[ωB97M-V//ωB97X-D3(BJ)] gas-phase dissociation SnMe2(NH2)2⁺ → SnMe2(NH2)⁺ + NH2 (remark: not checked against measurements): dissociation energy at 0 K = 1.32 eV
[ωB97M-V//ωB97X-D3(BJ)] the gas-phase dissociation TaCl4(StBu)⁺ → TaCl4⁺ + StBu (remark: not checked against measurements): dissociation energy at 0 K = 1.34 eV
[ωB97M-V//ωB97X-D3(BJ)] reaction W(C6H6)(CO)3⁺(g) → W(CO)3(g) + C6H6⁺(g) (remark: not checked against measurements): dissociation energy at 0 K = 5.48 eV
[ωB97M-V//ωB97X-D3(BJ)] the gas-phase dissociation Si(O)MeCl⁻ → SiOCl + CH3⁻ (remark: not checked against measurements): dissociation energy at 0 K = 4.62 eV
[ωB97M-V//ωB97X-D3(BJ)] the gas-phase dissociation SnMe3(vinyl)⁺ → SnMe3 + C2H3⁺ (remark: not checked against measurements): dissociation energy at 0 K = 3.20 eV
[ωB97M-V//ωB97X-D3(BJ)] gas-phase dissociation CrO2Me2⁻ → CrO2Me⁻ + CH3 (remark: not checked against measurements; unsure, as CCSD(T) disagrees; the double hybrid and the other functionals disagree): dissociation energy at 0 K = 2.06 eV
[ωB97M-V//ωB97X-D3(BJ)] gas-phase dissociation Sb(NMe2)⁺ → Sb + NMe2⁺ (remark: not checked against measurements; a ground state's spin is unsure; the ion is taken intact, though it has a lower isomer): dissociation energy at 0 K = 3.85 eV
[ωB97M-V//ωB97X-D3(BJ)] Ge(OH)2⁺ + H dissociation pathway of isolated GeH(OH)2⁺ (remark: not checked against measurements): dissociation energy at 0 K = 3.28 eV
[ωB97M-V//ωB97X-D3(BJ)] gas-phase dissociation ZrCpMe⁻ → ZrMe⁻ + Cp (remark: not checked against measurements; a ground state's spin is unsure): dissociation energy at 0 K = 4.25 eV
[ωB97M-V//ωB97X-D3(BJ)] the gas-phase dissociation OsF3⁺ → OsF2⁺ + F (remark: not checked against measurements): dissociation energy at 0 K = 4.09 eV
[ωB97M-V//ωB97X-D3(BJ)] reaction MgBr(OH)⁺(g) → MgBr(g) + OH⁺(g) (remark: not checked against measurements): dissociation energy at 0 K = 7.25 eV
[ωB97M-V//ωB97X-D3(BJ)] loss of neutral NH2 from Zn(NH2)2⁻ to form Zn(NH2)⁻ in the gas phase (remark: not checked against measurements; the ion is at best metastable): dissociation energy at 0 K = 2.14 eV
[ωB97M-V//ωB97X-D3(BJ)] gas-phase dissociation Sb(vinyl)Cl2⁺ → Sb(vinyl)Cl⁺ + Cl (remark: not checked against measurements): dissociation energy at 0 K = 1.85 eV
[ωB97M-V//ωB97X-D3(BJ)] gas-phase dissociation Ga(OAc)3⁺ (rearranged) → Ga(OAc)2 + OAc⁺ (rearranged) (remark: not checked against measurements): dissociation energy at 0 K = 2.73 eV
[ωB97M-V//ωB97X-D3(BJ)] gas-phase dissociation Ga(CH2tBu)Cl2⁻ → Ga(CH2tBu)Cl⁻ + Cl (remark: not checked against measurements): dissociation energy at 0 K = 3.60 eV
[ωB97M-V//ωB97X-D3(BJ)] gas-phase dissociation TiCpBr3⁺ → TiCpBr2⁺ + Br (remark: not checked against measurements): dissociation energy at 0 K = 1.24 eV
[ωB97M-V//ωB97X-D3(BJ)] gas-phase dissociation Al(OAc)3⁺ (rearranged) → Al(OAc)2 + OAc⁺ (rearranged) (remark: not checked against measurements): dissociation energy at 0 K = 4.17 eV
[ωB97M-V//ωB97X-D3(BJ)] unimolecular decomposition XeF3⁻ → F⁻ + XeF2 in vacuum (remark: not checked against measurements): dissociation energy at 0 K = 1.04 eV
[ωB97M-V//ωB97X-D3(BJ)] the gas-phase dissociation Ni(CO)2(NCMe)⁻ → Ni(CO)(NCMe)⁻ + CO, NCMe: acetonitrile (remark: not checked against measurements; the double hybrid and the other functionals disagree): dissociation energy at 0 K = 0.95 eV
[ωB97M-V//ωB97X-D3(BJ)] gas-phase dissociation benzotriazole⁻ → C6H4N3 (SMILES c1ccc2c(c1)[N]N=N2) + H⁻ (remark: not checked against measurements; more diffuse functions might bind the anion more; the ion is at best metastable; a dipole-bound anion wouldn't show in this basis): dissociation energy at 0 K = 3.57 eV
[ωB97M-V//ωB97X-D3(BJ)] the gas-phase dissociation Rh(acac)(C4H6)⁺ → Rh(C4H6) + acac⁺ (rearranged), acac: acetylacetonato, ligand: butadiene (remark: not checked against measurements): dissociation energy at 0 K = 5.34 eV
[ωB97M-V//ωB97X-D3(BJ)] gas-phase dissociation Mn2(CO)10⁻ → Mn(CO)5⁻ + Mn(CO)5 (remark: not checked against measurements; the double hybrid and the other functionals disagree): dissociation energy at 0 K = 0.85 eV
[ωB97M-V//ωB97X-D3(BJ)] gas-phase dissociation TiF4(NHMe2)⁻ → TiF3(NHMe2) + F⁻ (remark: not checked against measurements): dissociation energy at 0 K = 3.21 eV
[ωB97M-V//ωB97X-D3(BJ)] reaction Rh(PF3)4⁺(g) → Rh(PF3)3(g) + PF3⁺(g) (remark: not checked against measurements): dissociation energy at 0 K = 5.79 eV